Calculated properties

1. BaZnO2 in P3121: r²SCAN shear modulus 36 GPa, Young's modulus 97 GPa
2. tetragonal Pt2Si: r²SCAN shear modulus 76 GPa, Young's modulus 205 GPa
3. Re2C in R3m: r²SCAN shear modulus 269 GPa, Young's modulus 664 GPa
4. Gd3FeO6 in Cmc21: r²SCAN+U shear modulus 60 GPa, Young's modulus 159 GPa